Calculated properties

a-HfO₂ with an areal fluorine density of 6.7×10¹⁴ cm⁻², reaction Hf* + 4 F* + HI(g) → Hf vacancy + HfF3I(g) + HF(g) at a top Hf atom (originally bonded to 5 F and 1 O), cell area 1.19 nm² by r²SCAN+rVV10 (remark: this method missed its lab check on which materials etch; one patch of a glass that a learned potential made; the surface is metastable, as it has a lower form) → ΔE_rxn per atom removed (overall reaction) 4.63 eV